| Formula | Space group | System | Functional | Remark | Result |
|---|---|---|---|---|---|
| gas-phase reaction ZnH(OSiMe3) → ZnH + OSiMe3 | - | - | a collision-limit estimate on r²SCAN-D4//PBE0-D3(BJ) | not checked against measurements | upper-bound log10 k(p→∞) at 200 °C, with k in s⁻¹ -29.6; upper-bound log10 k(p→∞) at 300 °C, with k in s⁻¹ -21.4; upper-bound log10 k(p→∞) at 400 °C, with k in s⁻¹ -15.5 |
| (101) surface of α-cristobalite SiO2 at an initial F coverage of 4.9 nm⁻², after substitution of 2 F for each of 2.5 O atoms per nm² | - | 1.63 nm² supercell | RPBE//r²SCAN+rVV10 | - | ΔV_vac relative to the unmodified surface, referenced to the bulk-like potential in the slab interior 0.08 eV |
| single Sc atom on free-standing monolayer 1H-TaS2 with a single Ta vacancy | - | relaxed adsorption geometry | rev-vdW-DF2 | the same calculation in r2SCAN+rVV10 missed its lab check | out-of-plane distance from the centre plane of the sheet 0.00 Å |
| Ag at an Cu site in a-Cu50Zr50 | - | site average | r²SCAN | a learned potential made the glass | Bader charge on the Ag atom -1.32 e; volume of the Bader basin of Ag 22.2 Å^3; μ(Ag) 0.0 μB; distance from Ag to its nearest neighbor 2.59 Å |
| dissociation of adsorbed SiHBr into SiBr* and H* on Si-terminated NbSi2(10-12) | - | - | optB88-vdW//rev-vdW-DF2 | not checked against measurements | reaction energy for separately adsorbed reactants and products -0.45 eV |
| a-InGaZnO (In:Ga:Zn = 1:1:2) with one O atom replaced by Cl | - | site average | r²SCAN | a learned potential made the glass; not checked against measurements; some of its traps are shallow in r2SCAN, and may ionise in a larger cell | (−/+) transition level below the conduction band -0.98 eV |
| rutile TiO2 with 2 Ti replaced by Al and 1 oxygen vacancy in a supercell of 16 formula units | - | lowest arrangement found, (001) film clamped to the lattice of RuO2, space group Fmm2, the ideal rutile cell's axes a ≤ b | LDA | the same calculation in PBEsol on the r2SCAN+rVV10 structure missed its lab check; the rutile cell can't hold a distortion that may lower it | ion-clamped dielectric constant in the a direction 6.45; clamped-ion permittivity along the b axis 6.45; c-axis electronic dielectric constant 7.69 |
| amorphous InGaZnO4 generated with a cooling rate of 3 K/ps | - | O atom (bonded to 1 In, 1 Ga and 2 Zn; 3.85 Å from the defect) at interstitial H (charge -1; as H on metal; nearest metals Zn at 1.7 Å, Zn at 1.9 Å, In at 2.2 Å, Ga at 2.7 Å and Ga at 3.1 Å) | r²SCAN | such values missed their lab check; a learned potential made the glass; usually not the lowest form at this charge; includes a lasting rearrangement of the glass | C_Q (e²qQ/h) of ¹⁷O 2.57 MHz; quadrupole asymmetry parameter η 0.51 |
| gas-phase reaction Al(EtCp)I2 → Al(cyclo[C(CH2)CHCHCHCH])I2 + CH3 | - | - | a collision-limit estimate on r²SCAN-D4//PBE0-D3(BJ) with Lindemann falloff | not checked against measurements | log10 of the upper limit to the rate constant in s⁻¹ at 300 °C in 100 Pa of N2 -7.6 |
| interstitially B-doped (101) twin boundary in MnP-type NiSi | - | GB solute coverage = 0.99 atoms nm⁻² | GGA-PBEsol | not checked against measurements; a lower structure may exist | segregation energy at the most favorable site relative to the corresponding bulk NiSi site, negative if segregating -2.14 eV |
| clean (110) surface of tungsten | - | reaction Mo(NtBu)2(NMe2)2 → Mo(NtBu)2(NMe2)* + NMe2* (Mo(NtBu)2(NMe2)2 = bis(tert-butylimido)bis(dimethylamido)molybdenum) at a full inhibitor layer of (dimethylamino)trimethylsilane (bound by SiMe3(NMe2) → SiC5H14N* + ½ H2; 2.0 per nm²), surface cell area 1.48 nm² | r²SCAN+rVV10 | not checked against measurements; a product has no bond to the surface, and might desorb; the inhibitors move aside, over an unknown barrier | reaction energy with the products still adsorbed, referenced to the separated reactants 0.18 eV |
| additional H atom in a-Ti60Ni40 | - | mean over cells, at the highest saddle of the easiest endless path | r²SCAN | a learned potential made the glass | distance from H to the nearest host atom 1.61 Å; coordination number of H 4.3 |
| the reaction cyclo[CH2CH2CHCHCH]* → CpH* + H* on N/Ti-terminated TiN(100) | - | - | harmonic transition-state theory on optB88-vdW//rev-vdW-DF2 | the same calculation in rev-vdW-DF2 missed its lab check on barriers | lg(k_fwd/s⁻¹) at 200 °C 2.3; lg(k_fwd/s⁻¹) at 300 °C 4.2; lg(k_fwd/s⁻¹) at 400 °C 5.7; log10 of the reverse rate constant in s⁻¹ at 300 °C, per site at unit coverages 9.5 |
| AlClI2 on Al-terminated Al3Ta(110) | - | - | detailed balance with unit sticking on RPBE//rev-vdW-DF2 | the same calculation in rev-vdW-DF2 missed its lab check on binding energies | desorption rate constant at 200 °C, log10(k/s⁻¹) 1.8; desorption rate constant at 300 °C, log10(k/s⁻¹) 4.5; desorption rate constant at 400 °C, log10(k/s⁻¹) 6.4 |
| otherwise H-passivated 4H-SiC (000-1) surface | - | reaction H(g) + CH3* → CH4(g) (abstraction by a radical) at a surface C atom, with H bonded to a neighboring C, cell area 0.98 nm² | transition-state theory on RPBE//r²SCAN+rVV10 | r2SCAN+rVV10 missed its lab check on barriers | log10 of the reaction rate per free site (s⁻¹) from the gas phase at 1 Torr and 1100 °C 1.7; log10 of the reaction rate per free site (s⁻¹) from the gas phase at 1 Torr and 1350 °C 2.3; log10 of the reaction rate per free site (s⁻¹) from the gas phase at 1 Torr and 1600 °C 2.8 |
| gas-phase ion-pair formation e⁻ + HfF4(OMe2) → HfF3(OMe2)⁺ + F⁻ + e⁻ | - | - | r²SCAN-D4//ωB97X-D3(BJ) | not checked against measurements | thermochemical threshold at 0 K 9.34 eV |
| polar orthorhombic (Pca21) Hf0.5Zr0.5O2 with Ca on 3.12% of the cation sites and compensating vacancies on 1.56% of the O sites | - | (001) thin film under +1% biaxial strain, one quasirandom Zr16Hf15CaO63 supercell | r²SCAN+rVV10 | - | effective number of nearest neighbors of Ca 6.0; average bond distance of Ca to its bonded neighbors 2.309 Å; effective number of nearest neighbors of Hf 6.6; average bond distance of Hf to its bonded neighbors 2.135 Å; effective number of nearest neighbors of Zr 6.6; average bond distance of Zr to its bonded neighbors 2.150 Å |
| reaction Ru(C6H6)(chd)* → Ru(C6H6)* + chd* on Ru(0001) precovered with 7.5 NH per nm² | - | 1.59 nm² cell, chd: 1,3-cyclohexadiene | harmonic transition-state theory on optB88-vdW//rev-vdW-DF2 | the same calculation in rev-vdW-DF2 missed its lab check on clean surfaces' barriers; DFT didn't follow the whole path; may be too fast, as any rise to the separated fragments isn't counted | lg(k_fwd/s⁻¹) at 200 °C -8.8; lg(k_fwd/s⁻¹) at 300 °C -4.9; lg(k_fwd/s⁻¹) at 400 °C -2.2; log10 of the unblocked reaction probability per gas-surface encounter at 300 °C (no blocking by the layer) -13.8 |
| monoclinic ZrO2 | P21/c | vacancy of O, on the O site with 3 Zr neighbours at a mean 2.09 Å, net spin 1 μB at charge +1 and 0 μB at charge 0, in a metastable form at charge 0 | DD-r²SCAN | such values missed their lab check | classical (Franck-Condon) emission energy for radiative electron capture at charge +1 0.57 eV; vertical optical transition energy for electron ionization at q = 0 2.40 eV |
| aniline adsorbed on hydroxylated wurtzite ZnO(10-10), with 3.0 terminal OH, 3.0 bridging OH and 3.0 H2O per nm² | - | not dissociated, surface concentration 0.75E14 cm-2 | r²SCAN+rVV10 | - | Bader charge on the adsorbate (net, positive for electron loss) 0.06 e; vacuum level shift ΔE_vac due to adsorption -0.05 eV |
| the gas-phase dissociative ionization e⁻ + FeBr(CO)4 → Fe(CO)4 + Br⁺ + 2 e⁻ | - | - | PBE0-D3(BJ)//ωB97X-D3(BJ) | not checked against measurements; a ground state's spin is unsure | thermochemical threshold at 0 K 14.40 eV |
| amorphous In-Ga-Zn oxide (In:Ga:Zn = 3:1:2) | - | In atom (bonded to 6 O; to 5 O without the defect; 2.58 Å from the defect) at interstitial H (charge +1; as a hydroxyl; nearest metals Zn at 2.5 Å, Ga at 2.5 Å, In at 2.6 Å, In at 2.8 Å and In at 2.9 Å) | LAK on r²SCAN geometries | such values missed their lab check, which had only other elements; a learned potential made the glass | ¹¹⁵In quadrupolar coupling constant C_Q 280 MHz |
| unsupported (112) nanosheet comprising 4 cationic layers of t-HfO2 (P42/nmc) | - | indexed with a = 3.6 Å, b = 3.6 Å, c = 5.2 Å, no adsorbates | r²SCAN+rVV10 | not checked against measurements; the film left that phase as it relaxed, and what it became depends on the search | average cation Bader charge in cation layer 1 from the surface (averaged over both surfaces) 2.59 e; average cation Bader charge in cation layer 2 from the surface (averaged over both surfaces) 2.62 e |
| InP | - | Ag_In, defects of charge -2 at 1 × 10²⁰ cm⁻³, no scattering by free electrons or holes | PBEsol (partly with r²SCAN force constants) + T-matrix and Boltzmann transport | the same calculation in r2SCAN missed its lab check on dopants that give free carriers; the defect's scattering is probably a little low; the change in the bonds probably reaches beyond the atoms calculated | defect contribution to the mean phonon scattering rate at 0.5 THz 0.033 ns⁻¹; defect contribution to the mean phonon scattering rate at 1 THz 1.0 ns⁻¹; defect contribution to the mean phonon scattering rate at 1.5 THz 22 ns⁻¹; defect contribution to the mean phonon scattering rate at 2 THz 38 ns⁻¹; defect contribution to the mean phonon scattering rate at 3 THz 2.7 ns⁻¹ |